Computed values

Within optB88-vdW//rev-vdW-DF2, an adlayer of TiCp on Si/Ti-terminated Ti5Si3(0001) (slab cell with a surface area of 1.44 nm²) (remark: not checked against measurements; at best metastable in rev-vdW-DF2) is found to have an E_f per adsorbate at 4.9 nm⁻² (average, referenced to Ti(s), CH4(g) and H2(g)) of 4.28 eV. an adlayer of CH3O on Al/Cu-terminated η2-CuAl(001) (axes b < c < a) (1.23 nm² cell) was studied in r²SCAN+rVV10//rev-vdW-DF2 (remark: not checked against measurements; the surface itself rearranges; at best metastable in rev-vdW-DF2; may be far too high, as forms that rebuild the surface were set aside), where its average formation energy per adsorbate at a coverage of 8.1 nm⁻², relative to gas-phase CH4, H2O and H2 equals -0.14 eV. Within r²SCAN+rVV10//rev-vdW-DF2, an adlayer of NiCp on Ni/Si-terminated NiSi(010) (axes b < a < c) (slab cell with a surface area of 1.73 nm²) (remark: not checked against measurements) is found to have an E_f per adsorbate at 0.6 nm⁻² (average, referenced to Ni(s), CH4(g) and H2(g)) of 4.38 eV, an E_f per adsorbate at 1.2 nm⁻² (average, referenced to Ni(s), CH4(g) and H2(g)) of 4.65 eV, an E_f per adsorbate at 1.7 nm⁻² (average, referenced to Ni(s), CH4(g) and H2(g)) of 4.80 eV, an E_f per adsorbate at 2.3 nm⁻² (average, referenced to Ni(s), CH4(g) and H2(g)) of 4.87 eV, an E_f per adsorbate at 2.9 nm⁻² (average, referenced to Ni(s), CH4(g) and H2(g)) of 4.95 eV and an E_f per adsorbate at 3.5 nm⁻² (average, referenced to Ni(s), CH4(g) and H2(g)) of 5.09 eV. Within rev-vdW-DF2, an adlayer of acac on Al/Cu-terminated θ-CuAl2(101) (1.41 nm² cell, acac: acetylacetonate) (remark: not checked against measurements; the surface itself rearranges) is found to have an average formation energy per adsorbate at a coverage of 4.3 nm⁻², relative to gas-phase CH4, H2O and H2 of 4.14 eV. Within RPBE//rev-vdW-DF2, an adlayer of NiCp on Al-terminated NiAl(100) (slab cell with a surface area of 1.49 nm²) (remark: not checked against measurements) is found to have an E_f per adsorbate at 4.7 nm⁻² (average, referenced to Ni(s), CH4(g) and H2(g)) of 6.32 eV. Within r²SCAN+rVV10//rev-vdW-DF2, an adlayer of atomic F on Al-terminated D023-ZrAl3(110) (1.47 nm² cell) (remark: not checked against measurements; the surface itself rearranges; may be far too high, as forms that rebuild the surface were set aside) is found to have an E_form per adsorbate (mean, 14.3 nm⁻², F2(g) reference) of -4.72 eV and an E_form per adsorbate (mean, 16.3 nm⁻², F2(g) reference) of -4.69 eV.